crystal & case & functional & remark & forward-switching intrinsic E$_{c}$, from the steepest gradient of the energy–polarization path [MV/cm] & ideal coercive field from the steepest point of the switching energy profile, backward [MV/cm] \\
\hline
Hf$_{0.5}$Zr$_{0.5}$O$_{2}$ (polar orthorhombic Pca2₁) doped with Al on 6.25% of the cation sublattice and charge-balanced by vacancies on 1.56% of O sites & film orientation (001), biaxial strain -3%, one Hf$_{15}$Zr$_{15}$Al$_{2}$O$_{63}$ SQS, switching path: uniform, via Pbcm, oxygen through the cation planes & LDA & the same calculation in r2SCAN+rVV10 missed its lab check; real films switch at far lower fields & 15.8 & 12.8 \\
wurtzite ZnO doped with 50% Mg on the cation sites, with the dopants aligned in continuous columns along the c axis & zero stress, Zn$_{24}$Mg$_{24}$O$_{48}$ supercell, homogeneous polarization switching via the layered hexagonal phase & r²SCAN+rVV10 & this method missed its lab check; real films switch at far lower fields & 10.5 & 10.5 \\
polar orthorhombic (Pca21) HfO2 with Al on 6.25% of the cation sites, Ce on 3.12% of the cation sites and compensating vacancies on 1.56% of the O sites & stress-free, one quasi-random Hf29Al2CeO63 cell, uniform polarization reversal with oxygen crossing the cation planes, through Pbcm & r2SCAN & the same calculation in r2SCAN+rVV10 missed its lab check; includes an atom's hop to another site; real films switch at far lower fields & 17.6 & 18.6 \\
wurtzite Ga$_{0.75}$Sc$_{0.25}$N doped with 4.17% Gd on the cation sites & stress-free, one Ga$_{34}$Sc$_{12}$Gd$_{2}$N$_{48}$ SQS, homogeneous ferroelectric reversal along the path through the layered-hexagonal nonpolar reference & r2SCAN & the same calculation in r2SCAN+rVV10 missed its lab check; real films switch at far lower fields & 24.9 & 24.8 \\
wurtzite GaN doped with 25% Sc on the cation sites & ε = 0% (biaxial), (0001) film, Ga$_{36}$Sc$_{12}$N$_{48}$ SQS supercell, collective wurtzite-to-wurtzite inversion via the layered-hexagonal geometry & r²SCAN+rVV10 & this method missed its lab check; real films switch at far lower fields & 30.3 & 30.4 \\
wurtzite AlN with Ca on 16.7% of the cation sites and Hf on 16.7% of the cation sites & stress-free, one quasi-random Al32Ca8Hf8N48 cell, uniform polarization reversal through the layered hexagonal structure & LDA & the same calculation in r2SCAN+rVV10 missed its lab check; real films switch at far lower fields & 16.0 & 15.2 \\
wz-GaN:Be,Sn with 16.7% Be and 16.7% Sn as percentages of all cation sites & stress-free, one Ga$_{32}$Be$_{8}$Sn$_{8}$N$_{48}$ SQS, homogeneous ferroelectric reversal along the path through the layered-hexagonal nonpolar reference & PBEsol & the same calculation in r2SCAN+rVV10 missed its lab check; real films switch at far lower fields & 31.7 & 31.1 \\
oxygen-deficient ferroelectric o-phase HfO$_{2}$ (Pca2_1), uncompensated, O-site vacancy fraction 6.25% & Pbcm-mediated uniform switching, O displaced through the metal planes, Hf$_{32}$O$_{60}$ supercell, no external stress & PBEsol & the same calculation in r2SCAN+rVV10 missed its lab check; real films switch at far lower fields & 13.3 & 13.3 \\
Pca2₁ Hf$_{0.5}$Zr$_{0.5}$O$_{2}$ with 3.12% Ce on the cation sites & zero pressure, single Zr$_{16}$Hf$_{15}$CeO$_{64}$ SQS realization, uniform (no nucleation or domain walls) switching through the tetragonal phase & LDA & the same calculation in r2SCAN+rVV10 missed its lab check; real films switch at far lower fields & 12.9 & 13.1 \\
wurtzite Ga$_{0.75}$Sc$_{0.25}$N doped with 16.7% Al on the cation sites & stress-free, one Ga$_{28}$Sc$_{12}$Al$_{8}$N$_{48}$ SQS, homogeneous ferroelectric reversal along the path through the layered-hexagonal nonpolar reference & r2SCAN & the same calculation in r2SCAN+rVV10 missed its lab check; real films switch at far lower fields & 25.6 & 25.3 \\
Gd,Sc-codoped polar orthorhombic (Pca2_1) HfO$_{2}$ with Gd on 3.12% and Sc on 3.12% of the cation sites and compensating vacancies on 1.56% of the O sites & zero external stress, single Hf$_{30}$GdScO$_{63}$ SQS cell, concerted ferroelectric switching by O migration across the cation layers via Pbcm & LDA & the same calculation in r2SCAN+rVV10 missed its lab check; real films switch at far lower fields & 19.3 & 19.0 \\
wurtzite GaN doped with 8.33% Sc on the cation sites & ε = +3% (biaxial), (0001) film, Ga$_{44}$Sc$_{4}$N$_{48}$ SQS supercell, collective wurtzite-to-wurtzite inversion via the layered-hexagonal geometry & r2SCAN & the same calculation in r2SCAN+rVV10 missed its lab check; real films switch at far lower fields & 30.1 & 30.2 \\
wurtzite GaN doped with 37.5% Sc on the cation sites & stress-free, one Ga$_{30}$Sc$_{18}$N$_{48}$ SQS, homogeneous ferroelectric reversal along the path through the layered-hexagonal nonpolar reference & r2SCAN & the same calculation in r2SCAN+rVV10 missed its lab check; real films switch at far lower fields & 16.8 & 16.8 \\
polar Pca2₁ ZrO$_{2}$ with cation-site fractions of 12.5% In and 12.5% Ta & zero pressure, single Zr$_{24}$In$_{4}$Ta$_{4}$O$_{64}$ SQS realization, uniform (no nucleation or domain walls) switching through the tetragonal phase & r2SCAN & the same calculation in r2SCAN+rVV10 missed its lab check; real films switch at far lower fields & 16.3 & 16.4 \\
polar orthorhombic (Pca21) Hf0.5Zr0.5O2 with Mn on 6.25% of the cation sites and compensating vacancies on 3.12% of the O sites & stress-free, one quasi-random Hf15Zr15Mn2O62 cell, uniform polarization reversal through the tetragonal structure & PBEsol & the same calculation in r2SCAN+rVV10 missed its lab check; real films switch at far lower fields & 10.4 & 6.6 \\
wurtzite GaN doped with 16.7% B on the cation sites & ε = +2% (biaxial), (0001) film, Ga$_{40}$B$_{8}$N$_{48}$ SQS supercell, collective wurtzite-to-wurtzite inversion via the layered-hexagonal geometry & r2SCAN & the same calculation in r2SCAN+rVV10 missed its lab check; real films switch at far lower fields & 35.7 & 34.4 \\
Zn$_{0.67}$Mg$_{0.33}$O (wurtzite, [V_O] = 6.25% of O sites, uncompensated) & stress-free, one Zn$_{32}$Mg$_{16}$O$_{45}$ SQS, homogeneous ferroelectric reversal along the path through the layered-hexagonal nonpolar reference & r²SCAN+rVV10 & this method missed its lab check; real films switch at far lower fields & 11.7 & 12.0 \\
polar orthorhombic (Pca21) ZrO2 with Y on 6.25% of the cation sites and compensating vacancies on 1.56% of the O sites & (001) film at -1% biaxial strain, one quasi-random Zr30Y2O63 cell, uniform polarization reversal through the tetragonal structure & r²SCAN+rVV10 & this method missed its lab check; real films switch at far lower fields & 7.5 & 5.3 \\
HfO$_{2}$ (polar orthorhombic Pca2₁) doped with Mg on 3.12% of the cation sublattice and charge-balanced by vacancies on 1.56% of O sites & Hf$_{31}$MgO$_{63}$ SQS (one configuration), (001) film strained biaxially by -2%, collective polarization reversal with role reversal of polar and spacer layers & r2SCAN & the same calculation in r2SCAN+rVV10 missed its lab check; real films switch at far lower fields & 17.1 & 15.1 \\
wurtzite GaN doped with 8.33% Gd on the cation sites & ε = +2% (biaxial), (0001) film, Ga$_{44}$Gd$_{4}$N$_{48}$ SQS supercell, collective wurtzite-to-wurtzite inversion via the layered-hexagonal geometry & r²SCAN+rVV10 & this method missed its lab check; real films switch at far lower fields & 34.9 & 34.9 \\
HfO$_{2}$ (polar orthorhombic Pca2₁) doped with Sr on 3.12% of the cation sublattice and charge-balanced by vacancies on 1.56% of O sites & film orientation (001), biaxial strain 0%, one Hf$_{31}$SrO$_{63}$ SQS, switching path: uniform, via Pbcm, oxygen through the cation planes & LDA & the same calculation in r2SCAN+rVV10 missed its lab check; real films switch at far lower fields & 20.5 & 19.6 \\
wurtzite Ga$_{0.75}$Sc$_{0.25}$N doped with 2.08% Gd on the cation sites & stress-free, one Ga$_{35}$Sc$_{12}$GdN$_{48}$ SQS, homogeneous ferroelectric reversal along the path through the layered-hexagonal nonpolar reference & r²SCAN+rVV10 & this method missed its lab check; real films switch at far lower fields & 25.2 & 25.0 \\
polar orthorhombic (space group No. 29, Pca2_1) HfO$_{2}$ containing W on 6.25% of cation sites and compensating cation-site vacancies on 3.12% of cation sites & zero external stress, single Hf$_{29}$W$_{2}$O$_{64}$ SQS cell, concerted ferroelectric switching by O migration across the cation layers via Pbcm & r2SCAN & the same calculation in r2SCAN+rVV10 missed its lab check; real films switch at far lower fields & 19.9 & 23.7 \\
Pca2₁ ZrO$_{2}$ with 6.25% Ge on the cation sites & Zr$_{30}$Ge$_{2}$O$_{64}$ SQS (one configuration), (001) film strained biaxially by +2%, collective polarization reversal with role reversal of polar and spacer layers & r²SCAN+rVV10 & this method missed its lab check; the path passes a structure below both polar states; real films switch at far lower fields & 18.9 & 23.6 \\
wurtzite GaN with Y on 8.33% of the cation sites & stress-free, one quasi-random Ga44Y4N48 cell, uniform polarization reversal through the layered hexagonal structure & PBEsol & the same calculation in r2SCAN+rVV10 missed its lab check; real films switch at far lower fields & 34.6 & 34.5 \\
wz-AlN:Mg,Ta with 33.3% Mg and 16.7% Ta as percentages of all cation sites & stress-free, one Al$_{24}$Mg$_{16}$Ta$_{8}$N$_{48}$ SQS, homogeneous ferroelectric reversal along the path through the layered-hexagonal nonpolar reference & PBEsol & the same calculation in r2SCAN+rVV10 missed its lab check; real films switch at far lower fields & 4.6 & 5.3 \\
HfO$_{2}$ (Pca2₁) & stress-free, uniform polarization reversal with oxygen crossing the cation planes, through Pbcm & PBEsol & the same calculation in r2SCAN+rVV10 missed its lab check; real films switch at far lower fields & 18.0 & 18.0 \\
Pca2₁ Hf$_{0.5}$Zr$_{0.5}$O$_{2}$ with 6.25% Ce on the cation sites & biaxially strained (-3%) (111) film, single Hf$_{15}$Zr$_{15}$Ce$_{2}$O$_{64}$ SQS, coherent polarization reversal through the tetragonal structure & LDA & the same calculation in r2SCAN+rVV10 missed its lab check; real films switch at far lower fields & 12.1 & 8.2 \\
wz-GaN:Ca,Hf with 8.33% Ca and 8.33% Hf as percentages of all cation sites & stress-free, one Ga$_{40}$Ca$_{4}$Hf$_{4}$N$_{48}$ SQS, homogeneous ferroelectric reversal along the path through the layered-hexagonal nonpolar reference & r²SCAN+rVV10 & this method missed its lab check; real films switch at far lower fields & 31.6 & 28.6 \\
polar orthorhombic (Pca21) Hf0.5Zr0.5O2 with Nb on 12.5% of the cation sites and N on 6.25% of the anion sites & stress-free, one quasi-random Hf14Zr14Nb4O60N4 cell, uniform polarization reversal through the tetragonal structure & r²SCAN+rVV10 & this method missed its lab check; the tetragonal structure is distorted; real films switch at far lower fields & 12.2 & 14.0 \\
wz-GaN:Zn,Hf with 8.33% Zn and 8.33% Hf as percentages of all cation sites & stress-free, one Ga$_{40}$Zn$_{4}$Hf$_{4}$N$_{48}$ SQS, homogeneous ferroelectric reversal along the path through the layered-hexagonal nonpolar reference & PBEsol & the same calculation in r2SCAN+rVV10 missed its lab check; real films switch at far lower fields & 29.8 & 28.9 \\
polar Pca2₁ HfO$_{2}$ with cation-site fractions of 3.12% Gd and 3.12% Nb & zero external stress, one special quasi-random Hf$_{30}$GdNbO$_{64}$ cell, domain-wall-free switching with interchange of the spacer and polar layers & LDA & the same calculation in r2SCAN+rVV10 missed its lab check; another path to the same state is lower; real films switch at far lower fields & 20.2 & 20.6 \\